Calculations on Be(OH)2 in P212121 with BSE on r2SCAN yield a linear dichroism of the Be K edge of 3.4 Mb and a depth of the Be K edge's first peak under the conduction band by the Bethe-Salpeter equation of -0.9 eV.